r2SCAN predicts that a Zn atom (bonded to 4 O; 3.39 Å from the defect) at interstitial H (charge -1; as H on metal; nearest metals Zn at 1.6 Å, In at 1.8 Å, In at 3.4 Å, In at 3.4 Å and Zn at 3.4 Å) in amorphous InGaZnO4 (cooled at 3 K/ps) (remark: such values missed their lab check; a learned potential made the glass; usually not the lowest form at this charge; includes a lasting rearrangement of the glass; the sign means little, as η is near 1) has a C_Q(⁶⁷Zn) of 18.9 MHz and a η (EFG) of 0.94.